Calculated properties

Crystal  Space group  System  measured  Theory  Remark  Result
rhombohedral KSc₂Zr₂C₃F₂  R3̄m, rhombohedral  -  -  r2SCAN+rVV10  -  relative area of the most exposed facet family in the Wulff construction 81 %; degree of elongation of the equilibrium particle shape 1; Wadell sphericity of the Wulff polyhedron 0.46
beta-SnSe  -  -  formation enthalpy = -94.5 kJ/mol (β, 298 K)  r2SCAN+rVV10  -  heat of formation -0.46 eV per atom
tetragonal K₂PbCdSe₄  I4̄2m, tetragonal  -  -  r2SCAN+rVV10  -  mass per unit volume 5.24 g cm⁻³; formation energy with respect to competing phases 44 meV per atom; energy of cohesion 3.02 eV per atom
rhombohedral Ti₆Ru₆OsAl(101̄0) surface  R3̄, rhombohedral  -  -  r2SCAN  -  work function 4.24 eV
LiTi3O4  Amm2  (001) surface, slab: large  -  r2SCAN  -  r²SCAN ΔE_ads(H) -0.48 eV
triclinic GeV₁₆S₂₄  P1̄, triclinic  -  -  r2SCAN  -  magnetic moment per atom 0.00 Bohr magnetons per atom
Ba4MgAu5  P21/m  -  -  r2SCAN  -  mass per unit volume 8.34 g cm⁻³; formation energy with respect to competing phases 35 meV per atom; energy of cohesion 3.43 eV per atom; D(EF) 0.63 per eV per atom
trigonal NiTc₂O₈  P3̄m1, trigonal  -  -  r2SCAN+U+rVV10  the magnetic order is undecided  maximum local moment m_max 1.71 μB; saturation magnetisation μ_0M_s 0.14 T; energy gain of the FM state over the most stable alternative spin configuration 0.0 meV per magnetic atom
orthorhombic Co₉Ge₂Si  Immm, orthorhombic  -  -  r2SCAN  -  maximum local moment m_max 1.99 μB; saturation magnetisation μ_0M_s 1.19 T; magnitude of the spin polarization at the Fermi level 29 %; energy gain of the FM state over the most stable alternative spin configuration 121 meV per magnetic atom
cubic MnCo₂As(100) surface  Fm3̄m, cubic  -  -  r2SCAN  -  surface energy γ 1.25 J/m²
tetragonal HfMo₂O₈  P4/nnc, tetragonal  -  -  HSE06  -  computed VBM–CBM gap 4.53 eV
rhombohedral Mn₃Re₂O₁₀  R3̄m, rhombohedral  -  -  r2SCAN+rVV10  -  exfoliation energy normalised by in-plane area 13.4 meV/Å²
monoclinic TlV₃O₈  P2₁/m, monoclinic  -  -  HSE06  -  computed minimum vertical gap between the valence and conduction bands 2.62 eV
monoclinic LiNi₅O₆  C2/m, monoclinic  -  -  r2SCAN  -  magnetic moment per atom 0.00 Bohr magnetons per atom
CaLaAl3O7  P21  (10-2) surface  -  r2SCAN  -  surface energy γ 1.29 J/m²
tetragonal GeS₂(110) surface  I4̄, tetragonal  -  -  r2SCAN+rVV10  -  surface energy γ 0.32 J/m²
rhombohedral La₆GeTe₇  R3, rhombohedral  -  -  HSE06  -  computed minimum vertical gap between the valence and conduction bands 0.87 eV
tetragonal Ba₄Au₂Sc₂HfO₈  I4/mmm, tetragonal  -  -  TASK  -  computed TASK band gap indirectness (E_dir − Eg) 0.51 eV
orthorhombic Sr₃WN₄(010) surface  Pmn2₁, orthorhombic  atoms: as cut  -  r2SCAN+rVV10  -  E_vac − E_VBM (semilocal DFT) 2.96 eV; electron affinity (semilocal DFT) 0.54 eV
Mg2Pt2SnO6(OH)4  R-3  -  -  r2SCAN  -  modulus of rigidity 27 GPa; Young's modulus E 69 GPa
rhombohedral Ag₂MgCdI₆  R3, rhombohedral  -  -  HSE06  -  heat of formation -0.72 eV per atom
rhombohedral Sc₃InO₆  R3, rhombohedral  neutral O monovacancy, O-rich  -  r2SCAN  -  formation energy 5.08 eV
La5Y3O12  P3m1  -  -  HSE06  -  heat of formation -3.54 eV per atom
hexagonal Sc₂B₃C(112̄1) surface  P6/mmm, hexagonal  -  -  r2SCAN  -  surface energy γ 2.55 J/m²